| formula | space group | case | functional | remark | result |
|---|---|---|---|---|---|
| cleavage of Hf–O in Hf(OH)$_3$–OY(OH)$_2$(H$_2$O) by H$_2$O$_2$ (aq., O–O intact), doped or mixed HfO$_2$ cluster model | - | 3 added explicit waters, c(etchant) = 1 mol/L, via initial addition of the new group to the metal | ωB97M-V/C-PCM//B3LYP-D4 | this method missed its lab check; includes the metal's uptake of water; the metal may hold too few waters; forms with a further bridge, which can be much lower, were left out | ΔG$_{RC}$ relative to isolated reactants (T = 25 °C) -135.3 kJ mol⁻¹; first transition-state free energy with respect to infinitely separated reactants (hafnium–oxygen bond formation and hydrogen transfer, 25 °C) -134.7 kJ mol⁻¹; ΔG(INT1) at 25 °C relative to separated reactants (scissile bond intact, incoming non-water ligand coordinated to the metal) -176.8 kJ mol⁻¹; Gibbs free energy change from the isolated reactants to the second transition state (involving 2 H transfers) at 25 °C -161.7 kJ mol⁻¹; ΔG(separated reactants → Int2) at 25 °C, with the bond still intact and a new ligand other than water on the metal -179.4 kJ mol⁻¹; ΔG(separated reactants → Hf-O cleavage TS3) at 25 °C -112.6 kJ mol⁻¹ |
| TiRu | Pm$\bar{3}$m, cubic | Nb impurity, chemical potentials bounded by the elemental phases or spontaneous vacancy formation, competing compounds not considered | PBEsol on r2SCAN geometries | the same calculation in r2SCAN missed its lab check; this route is in doubt | equilibrium activation energy Q for diffusion via Ru vacancies in the Ru-rich limit, measured from its lowest-energy site 8.92 eV; Q (V_Ru mechanism, equilibrium, Ti-rich, from the most stable site) 5.37 eV |
| MeOH adsorbed on diamond(111), with one H on each top C atom | - | undissociated, 1.14 molecules/nm² | r2SCAN+rVV10 | - | net charge of the adsorbed species by Bader partitioning -0.01 e; change in vacuum level on adsorption -0.16 eV |
| clean monoclinic HfO$_2$(001) surface | - | Mo atom (bonded to 6 C) of intact adsorbed Mo(CO)6, coverage = 0.95/nm2 | r2SCAN+rVV10 | the surface is metastable, as it has a lower form; a bond of the surface opens | shortest Mo–C bond length 1.93 Å; maximum Mo–C bond length 2.19 Å; z − z(top heavy atom of the adsorbate-free surface) 3.0 Å |
| HCHO* → CH$_2$* + O* on Rh(111) already carrying 9.9 × 10¹⁴ CO/cm² | - | surface cell area 1.01 nm² | optB88-vdW//rev-vdW-DF2 | the same calculation in rev-vdW-DF2 missed its lab check on clean surfaces' barriers | activation energy (E$_a$) relative to the adsorbed reactant state 1.55 eV; E$_a$,rev (from separately adsorbed products) 1.17 eV; transition-state energy relative to the gas-phase reactant 0.69 eV; TS energy shift, covered minus clean surface, gas-referenced 0.72 eV |
| a-In-Ga-Zn-O (In:Ga:Zn = 4:1:1) containing an O_i defect | - | mean value over the sites | DFT-r2SCAN | a learned potential made the glass; not checked against measurements; it may sooner change its charge at most sites; a lower hop is often missed | lowest single-hop barrier (charge -2, the spare oxide ion moves on) 0.90 eV; lowest single-hop barrier (charge 0, the O-O bond passes to another pair of O) 0.97 eV |
| monoclinic ZrO2 | P21/c | Co on Zr's site, charge 0, spin 5/2, about C1 symmetry, nucleus: Co with 6 O at 1.84 to 2.15 Å, part of the defect and with the most spin | DFT-HSE06 | - | site spin magnetisation (Voronoi-cell integration) 3.202 electrons; PAW-sphere s spin population of the atom 0.002 electrons; PAW-sphere p spin population of the atom 0.007 electrons; N$_d$↑ − N$_d$↓ in the atom's PAW sphere 3.159 electrons |
| conversion of surface-bound cyclo[C(CH$_3$)(SiH)CHCHCHCH] to surface-bound cyclo[C(CH$_3$)(Si)CHCHCHCH] and one hydrogen adatom on the scandium/silicon-terminated (010) face of ScSi (cell edges c < a < b) | - | - | rev-vdW-DF2 | this method missed its lab check | activation energy (E$_a$) relative to the adsorbed reactant state 0.48 eV |
| Ge | - | C–vacancy pair, charge -2, S = 1, close to Cs site symmetry, experimental lattice parameters | PBEsol on HSE06 geometries | - | N↑ − N↓ summed over all C atoms 0.34 electrons; N↑ − N↓ summed over all Ge atoms 1.66 electrons |
| single N atom inserted into amorphous Ru$_{70}$Ta$_{30}$ | - | average over simulation cells, without tunneling correction | RPBE + harmonic transition-state theory on rescaled r2SCAN geometries and vibrations | not checked against measurements; the glass itself settled at a site, which makes this unsure; a most stable site has a host atom moved to another place, and a lower one may have been missed; for H in metallic glasses such barriers are mostly above the measured ones; a learned potential made the glass; may be off by several orders of magnitude | log10 diffusivity (m²/s, 25 °C) -33.0; log10 diffusivity (m²/s, 100 °C) -27.7; log10 diffusivity (m²/s, 400 °C) -18.3 |
| β-Si$_3$N$_4$ | - | C atom occupying a Si lattice site paired with a C atom occupying a Si lattice site, spin state with total moment 1 μB for defect charge +1 and 0 μB for defect charge 0, metastable form of the defect at charge +1 | DFT-r2SCAN | the pair isn't bound at some charges; from an extrapolated curve; such values missed their lab check | Franck–Condon relaxation energy in charge state +1 after a vertical transition from charge state 0 0.57 eV; HR factor, q = +1, starting at the q = 0 geometry 8.3 |
| alpha-Al$_2$O$_3$ | R$\bar{3}$c, rhombohedral | W atom occupying an Al lattice site, M$_{tot}$ = 2 μ_B at q = +1, M$_{tot}$ = 3 μ_B at q = 0 | DD-r2SCAN | a lower state was found | trap level E$_t$ − E$_v$ (+/0) 5.18 eV; trap depth E$_c$ − E$_t$ (+/0) 4.97 eV |
| a-InGaZnO (In:Ga:Zn = 3:1:1) | - | Zn atom (bonded to 4 O; 2.90 Å from the defect) at an O vacancy (charge +2; the missing O was bonded to 3 In and 1 Zn; nearest metals In at 2.2 Å, In at 2.4 Å, Zn at 2.7 Å, In at 2.7 Å and Zn at 2.9 Å) | LAK on r2SCAN geometries | such values missed their lab check; a learned potential made the glass | ⁶⁷Zn quadrupolar coupling constant C_Q 20.8 MHz |
| non-crystalline Ga-Zn oxide of metal composition Ga:Zn = 1:1 | - | Ga atom (bonded to 5 O at 1.90 to 1.99 Å), pristine, quenched model 4 | r2SCAN with semicore states | such values missed their lab check; a learned potential made the glass | C_Q (e²qQ/h) of ⁷¹Ga 17.1 MHz |
| [VO(C$_2$HO$_4$)(C$_2$H$_2$O$_4$)(OH)(H$_2$O)$_2$]+ (solvent: water) | - | octahedral, singlet, ligand bound by 2 carboxyl O, protonated at carboxyl O ×3; ligand, in any protonation state: oxalate | ωB97M-V/SMD//B3LYP-D4 with 12 explicit outer waters | a species often fell apart among outer waters | combined IAO charge of all outer-sphere H2O molecules 0.70 e |
| the aqueous cleavage of the In-N bond of In(OH)F(H2O)-NHIn(OH)2(H2O) (a cluster model of InN) by acid hydrolysis with H3O⁺ | - | 3 further explicit waters, etchant at 1 mol/L, hydrolysis | LC-ωPBE-D3(BJ)/SMD//B3LYP-D4 | this method missed its lab check; includes the metal's uptake of water; the metal may hold too few waters; forms with a further bridge, which can be much lower, were left out | relative free energy of the transition state with respect to the separated reactants, In-N scission and H transfer at 25 °C 15.1 kJ mol⁻¹; ΔG(separated reactants → product complex) at 25 °C -77.7 kJ mol⁻¹ |
| bare (111)-oriented iridium surface | - | surface Ir atom (bonded to 9 Ir, and to Ru of the adsorbate; 0.1 Å above the adsorbate-free surface's top heavy atom) beside the adsorbed product of the step RuO4 → RuO3* + O*, coverage = 0.98/nm2 | r2SCAN on r2SCAN+rVV10 geometries | the product may have lower forms | Bader charge on Ir in the ground state -0.11 e; QTAIM charge of Ir in the presence of the core hole, including the hole's charge -0.28 e |
| bare amorphous InGaZnO$_4$ substrate | - | C atom (bonded to O and Co; C-O 1.16 Å, C-Co 1.72 Å) of intact adsorbed dicobalt hexacarbonyl tert-butylacetylene, coverage = 0.86/nm2 | r2SCAN ΔSCF on r2SCAN+rVV10 geometries | not checked against measurements; one small patch, and a learned potential made the glass | initial-state part of the C 1s shift (relative to C bonded to O and Co in gaseous CCTBA, a mean over 6 such atoms) 1.37 eV |
| gas-phase dissociation Zr(NMe2)3(OSiH3)⁺ → Zr(NMe2)3⁺ + SiH3O | - | - | ωB97M-V//ωB97X-D3(BJ) | not checked against measurements | dissociation energy (T = 0 K) 3.96 eV |
| reaction MoO2(acac)2* → MoO2(CH3C(O)CHC(CH2)O)(acac)* + H* on Mo(321) precovered with 16.2 B per nm² | - | 1.67 nm² cell, acac: acetylacetonate | rev-vdW-DF2 | - | d$_{TS}$(C-H), breaking bond 1.71 Å; modulus of the imaginary harmonic frequency of the transition structure on a rigid slab 261 cm^-1; net Bader charge of the adsorbate at the transition state -1.59 e; zero-point vibrational energy correction to the forward reaction barrier -0.14 eV |
| reaction Zr(N(CH3)2)3Cp(g) + 4 AlH3(N(CH3)3)(g) → ZrAl3(s) + AlCp(g) + 4 N(CH3)3(g) + 3 CH3NCH2(g) + 15/2 H2(g) | - | - | rev-vdW-DF2 | this method missed its lab check, putting depositions too far uphill | ΔE$_{elec}$ of reaction 4.99 eV; Gibbs reaction energy at 200 °C, all gases at 1 bar each -2.24 eV; Gibbs reaction energy at 300 °C, all gases at 1 bar each -3.58 eV; Gibbs reaction energy at 400 °C, all gases at 1 bar each -4.93 eV |
| non-crystalline In-Ga oxide of metal composition In:Ga = 2:1 | - | In atom (bonded to 6 O at 2.06 to 2.23 Å), pristine, quenched model 3 | r2SCAN with semicore states | such values missed their lab check, which had only other elements; a learned potential made the glass | ¹¹⁵In quadrupolar coupling constant C_Q -182 MHz |
| Si | - | substitutional Al paired with a Fe interstitial defect, M$_{tot}$ = 4 μ_B at q = +1, M$_{tot}$ = 3 μ_B at q = 0 | DFT-r2SCAN | one charge would lose its carrier to a band; such values missed their lab check | Franck–Condon relaxation energy in charge state +1 after a vertical transition from charge state 0 0.07 eV; HR factor, q = +1, starting at the q = 0 geometry 4.0; effective mode energy in charge state +1, one-dimensional +1/0 configuration coordinate 17 meV; Franck–Condon relaxation energy in charge state 0 after a vertical transition from charge state +1 0.09 eV; HR factor, q = 0, starting at the q = +1 geometry 5.4; effective mode energy in charge state 0, one-dimensional +1/0 configuration coordinate 17 meV |
| SiO2 on the polar faces of 4H-SiC | - | C atom (bonded to 4 Si at 1.86 to 1.93 Å; 2.1 Å from the defect's centre; 6.3 Å into the 4H-SiC from the interface at the Si face (0001) of 4H-SiC) at a Si vacancy (charge -2; 5.8 Å into the 4H-SiC from the interface at the Si face (0001) of 4H-SiC) in a stack | r2SCAN ΔSCF on HSE06 geometries | atoms' shifts narrowly missed their lab check; one small model of the interface | ΔE$_B$(C 1s) relative to the mean E$_B$ inside the 4H-SiC without the defect -1.26 eV |
| a shorted capacitor of polar (Pca21) Hf0.5Zr0.5O2 (111) between Ru(0001) electrodes | - | 6 cation planes thick, ordered alloy, hcp Ru strained to fit the film, abrupt single-domain model, polarization counted from cubic fluorite, with Mo in place of all the outermost cations and 1 O added for each outermost cation at its top interface, polarized away from the top interface | r2SCAN+rVV10 | not checked against measurements | polarisation perpendicular to the film for its central atomic structure at E = 0, relative to Fm-3m fluorite 25.9 μC/cm²; electric flux density D at mid-thickness of the film 24.7 μC/cm²; out-of-plane strain at the film center relative to bulk with the same in-plane lattice parameters 0.4 %; bulk-averaged out-of-plane polar cation–anion offset Δz$_{bulk}$ 0.17 Å |
| the reaction Al(N(CH3)2)2(acac)* → Al(N(CH3)2)(acac)* + N(CH3)2* on Al-terminated Ni2Al3(10-11) | - | acac: acetylacetonate | RPBE//rev-vdW-DF2 | - | activation energy (E$_a$) relative to the adsorbed reactant state 0.40 eV; transition-state energy relative to the gas-phase reactant -0.81 eV |
| MoSi$_2$ | I4/mmm, tetragonal | decohesion at a (001) layer of tungsten atoms substituting for molybdenum, C11b structure, W sheet of 2.44 nm⁻² or 1 per 4 primitive surface cells, uncharged cell, fracture plane between atomic layers spaced 1.33 Å, Si outermost on each face | DFT-r2SCAN | not checked against measurements | change in relaxed cleavage energy per tungsten atom (energy of segregation from the crystal to the cleaved surface, negative means embrittlement) 0.15 eV; relative change in relaxed work of separation with respect to the pure crystal 1.2 %; ideal work of separation to form two relaxed surfaces 4.99 J m-2 |
| SiH$_2$Cl$_2$* → SiHCl$_2$* + H* on Si-terminated C54-TiSi$_2$(111) with preadsorbed C$_6$H$_6$ at 1.7 nm⁻² | - | surface cell area 1.82 nm² | rev-vdW-DF2 | - | d$_{TS}$(Si-H), breaking bond 2.17 Å; modulus of the imaginary harmonic frequency of the transition structure on a rigid slab 231 cm^-1; net Bader charge of the adsorbate at the transition state -1.00 e; zero-point vibrational energy correction to the forward reaction barrier -0.01 eV |
| borophosphosilicate glass with three B and two P to 14 Si (modelled as Si28B6P4O75) | - | reaction B-O + HBr → B-Br + H-O of one molecule with one B-O bond, at one 1.35 Å bond picked for a low product, with the attacked B bonded to 3 O, and the leaving O to 1 B and 1 Si at an angle of 134° to the bond | r2SCAN+rVV10 | the glass is a bond-switching model | ZPVE contribution to the reactant-complex energy (w.r.t. the infinitely separated molecule and glass) 0.06 eV |
| near-interface V_Al, SiO$_2$ on the polar faces of Al$_{0.25}$Ga$_{0.75}$N | - | 5.8 Å into the Al0.25Ga0.75N from interface 1, the metal face, (0001), of Al0.25Ga0.75N against SiO2, at a site bonded to 4 N, Fermi level at the VBM of Al0.25Ga0.75N, against fcc Al | HISS | one site in one model; a broken-symmetry spin state; a hybrid's energy for a metal is a doubtful reference; not checked against measurements | formation energy for a defect charge of +1 8.49 eV |
| AlN | - | K atom occupying an Al lattice site, M$_{tot}$ = 1 μ_B at q = -1, M$_{tot}$ = 0 μ_B at q = -2 | DD-r2SCAN | such values missed their lab check | photon energy of vertical emission on electron capture at charge -1, if radiative 2.94 eV; E$_{abs}$ for electron photoemission to the conduction band from q = -2 (vertical) 4.80 eV; E$_{em}$ for hole capture at q = -2 (vertical, if radiative) 1.85 eV; E$_{abs}$ for hole photoemission to the valence band from q = -1 (vertical) 3.71 eV |
| reaction Ru(CH2CHCHCH2)(PhEt)* → Ru(CH2CHCHCH2)* + PhEt* on Ru(0001) precovered with 7.5 NH per nm² | - | 1.59 nm² cell, PhEt: ethylbenzene | r2SCAN+rVV10//rev-vdW-DF2 | the same calculation in rev-vdW-DF2 missed its lab check on clean surfaces' barriers; an adsorbate's ring lies on the surface, and has nearly left its metal; the layer has a lower arrangement that the search missed; the saddle has no imaginary mode on a rigid slab; the top lies below the separated reactants or products | activation energy (E$_a$) relative to the adsorbed reactant state -0.08 eV |